Ti2AgAl3 [P3m1], Hf substituting for Ti (site 2 of 2), 1 in 8 | r2SCAN+SOC | DOS within ~0.4 eV of EF: 0.628 states/eV per atom
HfTi3CN2 [P1] | PET-OMAD-S (machine-learned potential) | S-wave velocity of the polycrystalline material: 4.080 km s⁻¹ | Debye temperature from elastic wave velocities: 598.4 K
TiV₂MoO₁₀ [P4], neutral fluorine interstitial defect, 28-atom cell | LC-ωPBE (remark: doubtful) | calculated max. energy gap near EF: 6.428 eV
Cu₂SiS₃, (010)-oriented film, about 11 Å thick (on the ordered crystal's own axes), with O for the outermost S | HSEsol | calculated smallest valence-to-conduction band gap at the same k-point: 1.385 eV
CoPdNi₄ (112̄0) [P3m1], 7.6 Å film | DFT-PBEsol | workfunction: 4.63 eV
LaPtI [P3̄m1], freestanding sheet, 2 layers | rVV10 | valence band maximum below the vacuum level: 5.38 eV
Ti₃Sb (101) [I4/mcm], 7.0 Å film | r2SCAN+SOC | workfunction: 3.60 eV
Fe₂Co₃Pt₂ [C2/m] | PET-OMat-S (machine-learned potential) | formation enthalpy: -0.07 eV per atom
Mg₄Au₃In [R3̄m] | SG4 | DOS within ~0.2 eV of EF: 0.281 states/eV per atom
Ca₂MnAlO₅ [Ima2], substitutional chlorine impurity at the oxygen site (next to 2 Al), 1 in 20 | DFT-r2SCAN | lattice constant a: 15.15 Å | unit-cell parameter b: 5.542 Å | unit-cell parameter c: 5.368 Å | average distance from the dopant site to its 2 nearest neighbors: 2.342 Å | relative change in mean atomic volume: 5.160 %
Ca₂OsInO₆ [P2₁/c], neutral oxygen-site vacancy (next to 1 Os), 40-atom cell | DFT-PBEsol (remark: not the ground state) | total spin moment per cell: 12 Bohr magnetons | largest local magnetic moment (spin contribution): 1.498 Bohr magnetons
Zr₆GaAl [P6̄m2] | DFT-HSE06 | DOS within ~0.4 eV of EF: 0.624 states/eV per atom